When a Cu$_2$O(111) slab with 0.8 HBr per nm² adsorbed on its originally bare surface (A = 1.24 nm² per surface cell) is calculated with r2SCAN+rVV10 (remark: a rebuilt layer, which a real surface needn't reach; from a provisional projection; its electronic state is in doubt), the mean ICOHP of the intact back bonds to Cu, O before the modification (lifted surface Cu bonded to 1 Br of the added atoms) is -2.32 eV and the mean ICOHP of the intact back bonds to Cu, O after the modification (lifted surface Cu bonded to 1 Br of the added atoms) is -1.52 eV.